Simulation summary

PBEsol gives Zr4As3Te2 (P-3m1) a D_calc of 6.89 g/cm³ and a N(EF) of 0.45 per eV per atom.
r2SCAN+rVV10 gives La3Th2C3 (R-3m) an enthalpy of formation of -0.3 eV per atom.